Simulation summary

With DFT-HSE06, we obtain for Cu_Ga with added H near the a-SiO2/a-InGaZnO4 interface (2.8 angstroms inside the InGaZnO4 (amorphous) from interface 1) (remark: one site in one model; shallow levels aren't counted; a broken-symmetry spin state) a preferred charge state for a Fermi level at the valence band top of amorphous InGaZnO4 of 3 e and a stable charge state with the Fermi level at the conduction band minimum of a-InGaZnO4 of 0.00 e.